DFT results

* Mg2Pd3As2 (C2/m, #12): PBEsol bulk modulus 102 GPa
* WFeCo2 (P4/mmm, #123), Mo(W), 1 out of 8: MS-PBEl density of electronic states g(E) within roughly 0.4 eV on either side of the Fermi level 0.649 states/eV per atom
* ordered ScHf0.5Zr2Ti0.5 (P4/mmm, #123), V(Sc)^× (next to 4 Hf and 8 Zr), 32-atom supercell: r²SCAN density of electronic states g(E) within roughly 0.4 eV on either side of the Fermi level 1.402 states/eV per atom
* Cs2Pd3S4(110) surface (Fmmm, #69), thickness t = 10.8 Å: HISS (remark: doubtful: the run may have ended in a false, metastable or unconverged electronic or spin state) work function φ 4.29 eV
* Ni2Cu2Al3(11-20) surface (R3m, #160), thickness t = 4.0 Å: AM05 work function φ 4.12 eV
* W4Cr5(110) surface (I4/mmm, #139), thickness t = 12.6 Å: HISS work function φ 5.22 eV
* Mg4Co(001) surface (C2/c, #15), thickness t = 7.8 Å: HISS (remark: doubtful) work function φ 3.39 eV
* ordered Mg0.5Zn0.125Hg0.375F (R-3m, #166): PET-MAD-S 1.6 (machine-learned potential) V/N 17.2 Å³ per atom
* ordered NbWS1.5Se2.5 (Pm, #6), S(Se)^× (site 5 of 5), 24-atom supercell: r2SCAN+D3(BJ) mean radial displacement of the defect's first coordination shell (positive outward) -0.038 Å, maximum host-atom displacement 0.049 Å
* CsK2OsO4 (I-4m2, #119): r2SCAN+D3(BJ)-ATM density of electronic states g(E) within roughly 0.4 eV on either side of the Fermi level 0.353 states/eV per atom, spin polarization P close to the Fermi level 98.53 %, largest atomic spin magnetic moment 0.466 μB
* half-Heusler ZrCoBi: HSE06 V/N 19.3 Å³ per atom
* Ca2LaAgF8 (I4/mmm, #139), Y(Ca), 1 out of 4: MACE-MPA-0 (machine-learned potential) energy of substitution 0.23 eV